DFT results

HSE06 on r2SCAN geometries run on a-InGaZnO4 (low density, 5.24 g/cc), Ga atom (bonded to 4 O; 3.08 Å from the defect) at interstitial H (charge -1; as H on metal; nearest metals Zn at 1.6 Å, In at 2.0 Å, Ga at 2.9 Å, Ga at 3.1 Å and In at 3.3 Å) (remark: such values missed their lab check; a learned potential made the glass; usually not the lowest form at this charge) finished: ⁷¹Ga C_Q = 13.6 MHz